{"compound": "LaYCu2", "space_group": "Amm2", "method": "r2SCAN", "La 5d partial density of states at the Fermi level per eV per La atom": 1.18, "La 4f partial density of states at the Fermi level per eV per La atom": 0.12, "Y 4d partial density of states at the Fermi level per eV per Y atom": 1.04, "Cu 3d partial density of states at the Fermi level per eV per Cu atom": 0.077}
{"compound": "Rb2AgRhF6", "space_group": "Fm-3m", "method": "r2SCAN", "stiffness matrix element C11 [GPa]": 98.2, "stiffness matrix element C12 [GPa]": 36.5, "stiffness matrix element C44 [GPa]": 12.8}
{"compound": "Mg2In2Bi3", "space_group": "P-1", "method": "r2SCAN+rVV10", "E_F-referenced center of mass of the occupied Bi 6p partial DOS [eV]": -2.59}
{"compound": "La2Pd3PtGa2", "space_group": "P3m1", "method": "r2SCAN", "V/N [A^3/atom]": 21}
{"compound": "La2BC", "space_group": "C2/m", "method": "r2SCAN+rVV10", "E_F-referenced center of mass of the occupied C 2p partial DOS [eV]": -3.05}
{"compound": "CsGaCr2O8", "space_group": "C2/m", "method": "r2SCAN", "average Bader volume of Cs [Å^3]": 35.5, "average Bader volume of Ga [Å^3]": 6.8, "average Bader volume of Cr [Å^3]": 7.3, "average Bader volume of O [Å^3]": 16.4}
{"compound": "Sm(CN2)Cl", "space_group": "P21/m", "method": "r2SCAN", "remark": "4f levels left out", "calculated band gap [eV]": 3.8}
{"compound": "Y5Ni", "space_group": "C2/m", "method": "r2SCAN", "formation enthalpy [eV/atom]": 0.0}
{"compound": "Rb3HClF", "space_group": "P21/m", "method": "r2SCAN+rVV10", "V/N [A^3/atom]": 28}
{"compound": "MgPt6Zn", "space_group": "P4/mmm", "method": "r2SCAN", "mean net atomic charge of Mg from Bader analysis [e]": 1.66, "mean net atomic charge of Pt from Bader analysis [e]": -0.41, "mean net atomic charge of Zn from Bader analysis [e]": 0.81}
{"compound": "Fe8Ga", "space_group": "I4/mmm", "method": "r2SCAN", "formation enthalpy [eV/atom]": 0.0}
{"compound": "Ni2AgZn3", "space_group": "P4/mmm", "method": "r2SCAN", "ε′(633 nm)": -9.2, "imaginary permittivity ε″ at 633 nm": 11}
{"compound": "Ni3Al2", "space_group": "P63/mmc", "method": "r2SCAN", "resistivity × MFP, worst axis [×10⁻¹⁶ Ω m²]": 37.4}
{"compound": "HfNi15Si4", "space_group": "P4/mmm", "method": "r2SCAN", "Hf 5d PDOS per atom integrated over occupied states": 3.3, "E_F-referenced center of mass of the occupied Hf 5d partial DOS [eV]": -3.41, "Ni 3d PDOS per atom integrated over occupied states": 8.9, "E_F-referenced center of mass of the occupied Ni 3d partial DOS [eV]": -2.15, "Si 3p PDOS per atom integrated over occupied states": 3.0, "E_F-referenced center of mass of the occupied Si 3p partial DOS [eV]": -5.09}
{"compound": "Mg12ZnGa3", "space_group": "P4/mmm", "method": "r2SCAN", "V/N [A^3/atom]": 20}
{"compound": "YIrGa6", "space_group": "P4/mmm", "method": "r2SCAN", "Y-site V_zz [×10²¹ V/m²]": 6.04, "asymmetry parameter of the electric field gradient at Y": 0.00}
{"compound": "YZrIr2Ga4", "space_group": "Amm2", "method": "r2SCAN", "mean net atomic charge of Y from Bader analysis [e]": 1.72, "mean net atomic charge of Zr from Bader analysis [e]": 1.65, "mean net atomic charge of Ir from Bader analysis [e]": -1.70, "mean net atomic charge of Ga from Bader analysis [e]": 0.01}
{"compound": "C15H15NO4S", "space_group": "P-1", "method": "r2SCAN+rVV10", "average Bader volume of C [Å^3]": 10.2, "average Bader volume of H [Å^3]": 6.3, "average Bader volume of O [Å^3]": 16.8, "average Bader volume of N [Å^3]": 14.3, "average Bader volume of S [Å^3]": 5.6}
{"compound": "BaLa2CdO5", "space_group": "I4/mcm", "method": "r2SCAN", "hole effective mass in the ab plane [m0]": 1.5, "m_h* along c [m0]": 2.5}
{"compound": "CaLaAuIn", "space_group": "F-43m", "method": "r2SCAN", "Ca 3d partial density of states at the Fermi level per eV per Ca atom": 0.34, "La 5d partial density of states at the Fermi level per eV per La atom": 0.75, "La 4f partial density of states at the Fermi level per eV per La atom": 0.12, "Au 5d partial density of states at the Fermi level per eV per Au atom": 0.14, "In 5s partial density of states at the Fermi level per eV per In atom": 0.027, "In 5p partial density of states at the Fermi level per eV per In atom": 1.01}
{"compound": "WMo15", "space_group": "Cmmm", "method": "r2SCAN", "bulk modulus B [GPa]": 276}
{"compound": "Ba2SrZn", "space_group": "P4mm", "method": "r2SCAN", "V/N [A^3/atom]": 47}
{"compound": "Na2TbInCl6", "space_group": "R3", "method": "r2SCAN+rVV10 shifted to the HSE06 gap", "remark": "4f levels left out", "lowest photon energy with direct absorption coefficient α_dir ≥ 1 μm⁻¹ [eV]": 4.60, "calculated offset of the absorption onset above the band gap [eV]": 0.00, "lowest photon energy with direct absorption coefficient α_dir ≥ 10 μm⁻¹ [eV]": 4.72, "α_dir(589 nm) [per μm]": 0.00, "photovoltaic efficiency limit of a 0.5 μm film from direct optical transitions [%]": 0.0}
{"compound": "Ru3Pt", "space_group": "P-6m2", "method": "r2SCAN", "remark": "metallic, and in good metals electrons carry most of the heat", "bulk-to-shear modulus ratio": 2.11, "longitudinal elastic wave velocity (v_l) [km/s]": 5.88, "transverse sound velocity [km/s]": 3.17, "mean sound speed [km/s]": 3.54, "Debye characteristic temperature [K]": 437, "minimum lattice thermal conductivity [W/(m K)]": 1.2}